At the rev-vdW-DF2 level, GaMe3 adsorbed on Ir(111), with a quarter layer of O in fcc hollows (2×2) (coverage 0.98 per nm², reacted: split into GaCH3 (on Ir) and 2 × CH3 (on Ir), 2 Ga-C bonds opened) (remark: not checked against measurements; other products may be lower) shows an energy change on reactive adsorption of the gas-phase molecule (negative if exothermic) of -3.01 eV. According to r2SCAN, an O atom (bonded to 3 In and 1 Zn; 2.96 Å from the defect) at an O vacancy holding two H (charge +2; as one H on metal and a hydroxyl; the missing O was bonded to 3 In and 1 Zn; nearest metals Zn at 1.9 Å, In at 2.2 Å, In at 2.2 Å, In at 2.7 Å and Zn at 3.3 Å) in a-InZnO (In:Zn = 1:1) (remark: not checked against measurements; a learned potential made the glass; the structure isn't a minimum in HSE06; without the cell's charged background, about 0.2 eV higher per unit of positive charge; with the core hole its sign may differ) has an O 1s binding energy shift without final-state effects, relative to the O average in the defect-free film of 0.27 eV and an O 1s binding energy shift in the initial-state approximation, relative to the same atom without the defect of 0.28 eV. According to HSE06, H at an interstitial site neighboring a vacant In site in indium monophosphide (in its lowest form at each charge) has a (-1/-2) charge transition level above the VBM at -1.5% hydrostatic volume change of 0.617 eV, a (-1/-2) charge transition level above the VBM at +1.5% hydrostatic volume change of 0.688 eV, an ε(-1/-2) − E<sub>VBM</sub> at -2% (001) biaxial strain, lowest-energy orientation of 0.569 eV, an ε(-1/-2) − E<sub>VBM</sub> at +2% (001) biaxial strain, lowest-energy orientation of 0.599 eV, a CTL (-1/-2) from the valence band edge at -1% strain, [110] uniaxial loading, most favourable orientation of 0.598 eV and a CTL (-1/-2) from the valence band edge at +1% strain, [110] uniaxial loading, most favourable orientation of 0.644 eV. According to r2SCAN+rVV10, the etch step (*O)3HfF + HF(g) → (*O)2HfF2···*OH (HF adding across the Hf-O back bond; Hf in place of the reacting Si atom) on α-cristobalite SiO<sub>2</sub>(101) at a single-silanol coverage of 4.9 groups/nm² (1.63 nm² cell) (remark: this method missed its lab check on barriers; a lower path may exist) has a reaction barrier measured from the adsorbed initial state of 0.39 eV, a transition-state energy relative to the separated reactants of -0.56 eV and a reverse activation barrier of 0.41 eV. At the rev-vdW-DF2 level, the CHCO* fragmentation step giving CH* + CO* on an Ru(0001) slab shows a C···C distance in the TS, breaking bond of 1.74 angstrom, a magnitude of the imaginary frequency at the transition state in the rigid-slab approximation of 326 cm-1, a net Bader charge of the adsorbate at the transition state of -0.80 e and a zero-point vibrational energy correction to the forward reaction barrier of -0.05 eV. At the r2SCAN+rVV10 level, the etch step (*Si)3SiF + H2O2(g) → (*Si)2SiF(OH) + *Si(OH) (H2O2 breaking the Si-Si back bond) on Si(111) with one H bonded to every outermost Si atom (1.15 nm² cell) (remark: not checked against measurements) shows an energy of reaction, separated reactants to product of -3.77 eV. According to r2SCAN on HSE06 geometries, an O interstitial neighboring Ti substituting for In in c-diindium trioxide (charge 0, spin 1/2, on the In site with 6 O at a mean 2.19 Å, about C1 symmetry, nucleus: O with 1 Ti at 1.85 Å, 1 O at 2.04 Å and 1 In at 2.15 Å, part of the defect and with the most spin) (remark: this charge is never the stable one) has an electric quadrupole interaction constant eQV_zz/h of O-17 of -6.90 MHz and a N↑ − N↓ in the atom's Voronoi cell of 0.518 electrons. According to PBE0-D3(BJ) on r2SCAN+rVV10 geometries, the reaction Ge-O + H2O → Ge-OH + H-O of one molecule with one Ge-O bond in GeO<sub>2</sub> with an amorphous structure (at one 1.75 Å bond picked as typical, with the attacked Ge bonded to 4 O, and the leaving O to 2 Ge at an angle of 122° to the bond) (remark: not checked against measurements; a learned potential made the glass; other bonds change too) has an energy of the molecular precursor state relative to the gas-phase molecule plus the empty glass of -0.41 eV.